DFT results

r²SCAN predicts that orthorhombic K2Na2TiTe4 (C222, no. 21) (biaxially strained by +2% in the (100) plane, cell otherwise fixed) has a calculated energy gap of 1.57 eV.
rSCAN gives Cr3Si (Pm-3n) (-1.2% biaxial strain in the (110) plane) a calculated energy gap of 0.00 eV. Experimentally, unstrained Cr3Si (A15, Pm-3n) has a band gap of 0 eV (metallic, no gap).
AM05 predicts that orthorhombic HgMg3STe3 (Amm2, no. 38) has a calculated energy gap of 0.59 eV.
AM05 gives hexagonal HfS (P63/mmc, no. 194) a calculated energy gap of 0.00 eV.